Computed values

With r2SCAN+rVV10, we obtain for a Ni(111)/IrO2(110) stack a spacing of 1.36 Å.
With r2SCAN+rVV10, we obtain for a Ni(001)/CeO2(111) stack a spacing of 1.51 Å.
With r2SCAN+rVV10, we obtain for a TiN(001)/ScPO4(100) stack a spacing of 2.11 Å.
With r2SCAN+rVV10, we obtain for a TiAl(101)/SrO-terminated SrTiO3(001) stack (remark: the interface didn't stay intact) a spacing of 2.31 Å.